Zr2Al2O7 in the amorphous state, reaction Al-O + H2O → Al-OH + H-O of one molecule with one Al-O bond, at one 1.81 Å bond picked for a low transition state, with the attacked Al bonded to 5 O, and the leaving O to 1 Al and 2 Zr at angles of 101° and 125° to the bond | r2SCAN+rVV10 (remark: a learned potential made the glass; other bonds change too; the attacked bond doesn't fully break) | transition-state ΔZPE with respect to the free molecule and the bare glass 0.03 eV | ZPE correction to ΔE_rxn (relative to the separated gas molecule and glass) 0.16 eV
Si(100)-(2×1), with one Cl on each dimer atom, etch step (*Ge)SiCl3 + Cl(g) → *Ge• + SiCl4(g) (Cl• breaking the last Si-Ge back bond, from the Si side; once the site has reacted with 2 Cl2; Ge in place of three of the site's Si neighbours), 1.18 nm² cell | r2SCAN+rVV10 (remark: includes the strain of a crowded layer; without the halogen atom's spin-orbit coupling) | ΔZPE of the transition state relative to the separated reactants 0.00 eV | zero-point correction to the adsorption energy before reaction 0.01 eV
ordinary-density a-SiO2 constructed with a bond-switching algorithm, reaction Si-O + H2O → Si-OH + H-O of one molecule with one Si-O bond, at one 1.62 Å bond picked as typical, with the attacked Si bonded to 4 O, and the leaving O to 2 Si at an angle of 157° to the bond | r2SCAN+rVV10 (remark: the glass is a bond-switching model; rough, as the saddle's unstable mode wasn't resolved) | transition-state ΔZPE with respect to the free molecule and the bare glass 0.05 eV
hydrogenated amorphous silicon carbonitride (SiCN:H) with 39% H (modelled as Si36N22C28H54), reaction Si-N + NH3 → Si-NH2 + H-N of one molecule with one Si-N bond, at one 1.72 Å bond picked as typical, with the attacked Si bonded to 3 N and 1 C, and the leaving N to 1 H and 2 Si at angles of 118° and 128° to the bond | r2SCAN+rVV10 (remark: the glass is a bond-switching model; other bonds change too; the highest of 2 saddles; rough, as the saddle's unstable mode wasn't resolved) | transition-state ΔZPE with respect to the free molecule and the bare glass 0.10 eV
H-covered 4H-SiC(000-1) with bilayer steps, apart from the reacting sites, reaction NH3(g) → NH2* + H* (dissociative adsorption) at two neighbouring atoms of a step's edge (bare Si and bare Si), 2.62 nm² cell | r2SCAN+rVV10 (remark: a structure isn't fully relaxed; its electronic state is in doubt) | ZPE(TS) − ZPE(separated reactants) 0.01 eV | zero-point energy correction to the adsorption energy before reaction 0.10 eV | zero-point energy correction to the reaction energy from the separated reactants to the product 0.04 eV
hydroxylated wurtzite ZnO(0001), with 5.6 bridging OH per nm², reaction O-H* + WF6 → O-WF5* + HF (first ligand exchange), 1.08 nm² cell | r2SCAN+rVV10 (remark: the polar slab has an unscreened field) | ZPE(TS) − ZPE(separated reactants) 0.01 eV | ZPE contribution to the overall reaction energy, with reactants and products both at infinite separation -0.01 eV
amorphous ZrSiO4, reaction Si-O + H2O → Si-OH + H-O of one molecule with one Si-O bond, at one 1.67 Å bond picked for a low transition state, with the attacked Si bonded to 4 O, and the leaving O to 1 Si and 2 Zr at angles of 98° and 105° to the bond | r2SCAN+rVV10 (remark: a learned potential made the glass; rough, as the saddle's unstable mode wasn't resolved) | transition-state ΔZPE with respect to the free molecule and the bare glass 0.08 eV
silicon-rich amorphous SiN:H containing 13 at.% hydrogen (modeled as Si52N56H16), reaction Si-N + HF → Si-F + H-N of one molecule with one Si-N bond, at one 1.75 Å bond picked as typical, with the attacked Si bonded to 1 H and 3 N, and the leaving N to 3 Si at angles of 108° and 125° to the bond | r2SCAN+rVV10 (remark: the glass is a bond-switching model; the attacked bond doesn't fully break) | transition-state ΔZPE with respect to the free molecule and the bare glass 0.03 eV | ZPE correction to ΔE_rxn (relative to the separated gas molecule and glass) 0.13 eV
amorphous Al2SiO5, reaction Si-O + H2O → Si-OH + H-O of one molecule with one Si-O bond, at one 1.61 Å bond picked for a low transition state, with the attacked Si bonded to 4 O, and the leaving O to 1 Si and 1 Al at an angle of 122° to the bond | r2SCAN+rVV10 (remark: a learned potential made the glass; other bonds change too; the attacked bond doesn't fully break) | transition-state ΔZPE with respect to the free molecule and the bare glass 0.01 eV | ZPE correction to ΔE_rxn (relative to the separated gas molecule and glass) 0.13 eV
Hf2Si2O5N2 in the amorphous state, reaction Si-N + NH3 → Si-NH2 + H-N of one molecule with one Si-N bond, at one 1.7 Å bond picked as typical, with the attacked Si bonded to 2 O and 2 N, and the leaving N to 3 Si at angles of 122° and 123° to the bond | r2SCAN+rVV10 (remark: a learned potential made the glass; rough, as the saddle's unstable mode wasn't resolved; the attacked bond doesn't fully break; a higher saddle may lie on the way) | transition-state ΔZPE with respect to the free molecule and the bare glass 0.02 eV
amorphous Al2O3 surface bearing 7.2 OH per square nanometre, etch step *Al + *OH + HF(g) + HF(g) → *Al-F + HF(g) + H2O(g) (HF turning OH into H2O, with a second HF as the proton's relay), 1.11 nm² cell | r2SCAN+rVV10 (remark: one patch of a glass that a learned potential made; the surface is metastable, as it has a lower form) | ΔZPE of the transition state relative to the separated reactants 0.15 eV | ZPE(separated products) − ZPE(separated reactants) 0.02 eV
a-SiBCN (8 at.% H, Si28B24N54C8H10 supercell), reaction B-C + H2 → B-H + H-C of one molecule with one B-C bond, at one 1.64 Å bond picked for a low transition state, with the attacked B bonded to 1 N and 2 C, and the leaving C to 2 B and 2 Si at angles of 91°, 117° and 121° to the bond | r2SCAN+rVV10 (remark: the glass is a bond-switching model; other bonds change too; this glass's gap and easiest reactions may be those of defects) | transition-state ΔZPE with respect to the free molecule and the bare glass 0.18 eV
OH-functionalized amorphous InGaZnO4 (6.9 groups/nm²), reaction O-H* + SiHCl3 → O-SiHCl2* + HCl (first ligand exchange), 1.16 nm² cell | r2SCAN+rVV10 (remark: one patch of a glass that a learned potential made) | ΔZPE (separated reactants → transition state) 0.02 eV | ΔE_ZPE of reaction, separated products minus separated reactants -0.09 eV
borophosphosilicate glass (Si28B6P4O75, B:P:Si = 3:2:14), reaction P-O + NH3 → P-NH2 + H-O of one molecule with one P-O bond, at one 1.58 Å bond picked for a low transition state and for a low product, with the attacked P bonded to 4 O, and the leaving O to 1 P and 1 Si at an angle of 122° to the bond | r2SCAN+rVV10 (remark: the glass is a bond-switching model) | transition-state ΔZPE with respect to the free molecule and the bare glass 0.09 eV
La2Si2O7 in the amorphous state, reaction Si-O + H2O → Si-OH + H-O of one molecule with one Si-O bond, at one 1.64 Å bond picked as typical, with the attacked Si bonded to 4 O, and the leaving O to 1 Si and 2 La at angles of 95° and 118° to the bond | r2SCAN+rVV10 (remark: a learned potential made the glass; other bonds change too; the highest of 3 saddles; rough, as the saddle's unstable mode wasn't resolved; a higher saddle may lie on the way) | transition-state ΔZPE with respect to the free molecule and the bare glass 0.08 eV
a-TiO2 slab with 4.1 surface OH per nm², reaction O-H* + Ru(EtCp)2 → O-Ru(EtCp)* + EtCpH (Ru(EtCp)2 = bis(ethylcyclopentadienyl)ruthenium), 1.46 nm² cell | r2SCAN+rVV10 (remark: one patch of a glass that a learned potential made) | ΔZPE‡ relative to the separated reactants 0.02 eV
hydrogenated amorphous Si network (H12Si108) in which 10% of the atoms are H, reaction Si-H + H2 → Si-H + H2 of one molecule with one Si-H bond, at one 1.49 Å bond picked for a low transition state, with the attacked Si bonded to 2 H and 2 Si, and the leaving H to 1 Si | r2SCAN+rVV10 (remark: a learned potential made the glass; other bonds change too; some cells of the glass have a lower form; the highest of 2 saddles; rough, as the saddle's unstable mode wasn't resolved; a higher saddle may lie on the way) | transition-state ΔZPE with respect to the free molecule and the bare glass 0.09 eV
non-crystalline silicon oxycarbide containing 9 atom % C but no H (simulation cell Si42C10O64), reaction Si-C + H2 → Si-H + H-C of one molecule with one Si-C bond, at one 1.92 Å bond picked as typical, with the attacked Si bonded to 2 O and 2 C, and the leaving C to 4 Si at angles of 100°, 110° and 113° to the bond | r2SCAN+rVV10 (remark: the glass is a bond-switching model; other bonds change too) | transition-state ΔZPE with respect to the free molecule and the bare glass 0.14 eV
sp²-bonded amorphous phase of BN, reaction B-N + H2 → B-H + H-N of one molecule with one B-N bond, at one 1.48 Å bond picked for a low transition state, with the attacked B bonded to 3 N, and the leaving N to 3 B at angles of 102° and 143° to the bond | r2SCAN+rVV10 (remark: the glass is a bond-switching model; the highest of 3 saddles; the H passes by way of another atom) | transition-state ΔZPE with respect to the free molecule and the bare glass 0.14 eV
Si22C22O33H66 model of organosilicate glass (SiCOH) with a methyl-to-silicon ratio of 1, reaction Si-O + HCl → Si-Cl + H-O of one molecule with one Si-O bond, at one 1.65 Å bond picked for a low product, with the attacked Si bonded to 3 O and 1 C, and the leaving O to 2 Si at an angle of 128° to the bond | r2SCAN+rVV10 (remark: the glass is a bond-switching model; rough, as the saddle's unstable mode wasn't resolved) | transition-state ΔZPE with respect to the free molecule and the bare glass 0.11 eV
non-crystalline SiC hydrogenated to 42 at.% H (cell formula Si40C44H60), reaction Si-CH3 + H2 → Si-H + CH4 of one molecule with one Si-CH3 bond, at one 1.89 Å bond picked for a low transition state, with the attacked Si bonded to 3 C and 1 Si, and the leaving C to 3 H and 1 Si at angles of 107°, 107° and 119° to the bond | r2SCAN+rVV10 (remark: the glass is a bond-switching model; other bonds change too) | transition-state ΔZPE with respect to the free molecule and the bare glass 0.09 eV
organosilicate glass (SiCOH) with CH2 as a quarter of its bridges (modelled as Si32C16O48H32), reaction Si-C + H2 → Si-H + H-C of one molecule with one Si-C bond, at one 1.87 Å bond picked for a low product, with the attacked Si bonded to 2 O and 2 C, and the leaving C to 2 H and 2 Si at angles of 107°, 111° and 116° to the bond | r2SCAN+rVV10 (remark: the glass is a bond-switching model; other bonds change too) | transition-state ΔZPE with respect to the free molecule and the bare glass 0.12 eV
bare m-ZrO2(-111), reaction Hf(NEtMe)4 → Hf(NEtMe)3* + NEtMe* (dissociative adsorption), 1.33 nm² cell | r2SCAN+rVV10 (remark: crowded by its periodic images) | ZPE(TS) − ZPE(separated reactants) 0.03 eV
amorphous HfSiO4, reaction Si-O + H2O → Si-OH + H-O of one molecule with one Si-O bond, at one 1.65 Å bond picked for a low transition state, with the attacked Si bonded to 4 O, and the leaving O to 1 Si and 2 Hf at angles of 102° and 127° to the bond | r2SCAN+rVV10 (remark: a learned potential made the glass; other bonds change too; the highest of 2 saddles; rough, as the saddle's unstable mode wasn't resolved; the attacked bond doesn't fully break; a higher saddle may lie on the way) | transition-state ΔZPE with respect to the free molecule and the bare glass 0.10 eV